AcCaTeI₃ in #11 by r²SCAN+rVV10 => heat of formation -1.84 eV atom⁻¹
Ba4RhPt3 in P-3m1 by DFT-r2SCAN => heat of formation -0.71 eV atom⁻¹
CuZnS2 in I-42d by DFT-r2SCAN => heat of formation -0.57 eV atom⁻¹
ScSeI in Pmmn by rev-vdW-DF2 => heat of formation -1.54 eV atom⁻¹
AuTh₃ in #123 by DFT-r2SCAN => heat of formation -0.30 eV atom⁻¹
BiBaO₂Cl in #63 by r²SCAN+rVV10 => heat of formation -2.31 eV atom⁻¹
Rh3Pb2S2 in R-3m by DFT-PBE => heat of formation -0.37 eV atom⁻¹
Zr₁₁Te₈ in #10 by r²SCAN+rVV10 => heat of formation -0.89 eV atom⁻¹
Ca₂PCl in #15 by r²SCAN+rVV10 => heat of formation -1.98 eV atom⁻¹
US₂O₉ in #2 by r²SCAN+rVV10 => heat of formation -2.00 eV atom⁻¹
RbBr2F in P4/mmm by DFT-r2SCAN => heat of formation -1.47 eV atom⁻¹
InY₃Na₄O₈ in #5 by DFT-r2SCAN => heat of formation -2.74 eV atom⁻¹
PoOBr₂ in #63 by r²SCAN+rVV10 => heat of formation -0.69 eV atom⁻¹
Sc₂CdSe₄ in #227 by r²SCAN+rVV10 => heat of formation -1.62 eV atom⁻¹
AlAcGe in #109 by DFT-r2SCAN => heat of formation -0.72 eV atom⁻¹
Bi₂SrO₆ in #162 by r²SCAN+rVV10 => heat of formation -1.55 eV atom⁻¹
LuYO2Br2 in Pmma by DFT-r2SCAN => heat of formation -3.18 eV atom⁻¹
Y6Th2N7 in Fm-3m by r²SCAN+rVV10 => heat of formation -1.82 eV atom⁻¹
Rh₃LaB₂ in #191 by DFT-r2SCAN => heat of formation -0.72 eV atom⁻¹
NdRhIn2 in Cmcm by DFT-r2SCAN => heat of formation -0.73 eV atom⁻¹
Zr5Ge2Si in Cmcm by DFT-r2SCAN => heat of formation -0.87 eV atom⁻¹
Cd2PdF6 in Cmce by r²SCAN+rVV10 => heat of formation -2.14 eV atom⁻¹
Sc₂Na₂KO₄F in #166 by BEEF-vdW => heat of formation -2.85 eV atom⁻¹
ThP₂ in #129 by r²SCAN+rVV10 => heat of formation -1.18 eV atom⁻¹